## amorphous SiO2 with 4.1 OH/nm², reaction O-H* + Hf(NMe2)4 → O-Hf(NMe2)3* + HNMe2 (Hf(NMe2)4 = tetrakis(dimethylamido)hafnium) at a full inhibitor layer of tris(dimethylamino)(methyl)silane (bound by SiMe(NMe2)3 + H* → SiC5H15N2* + C2H7N; 1.4 per nm²), surface cell area 1.45 nm², p = 10 Pa
transition-state theory on optB88-vdW//r²SCAN+rVV10 results
remark: not checked against measurements; one patch of a glass that a learned potential made; the slab has a lower form; with estimated vibrations
Arrhenius activation energy of the reaction from the adsorbed state (250 °C): 0.63 eV
log10 of the rate constant of the reaction from the adsorbed state in s⁻¹ (250 °C): 3.6
log10 of the reverse rate constant in s⁻¹ (250 °C): 6.2
log10 of the reaction probability per collision (250 °C): -4.8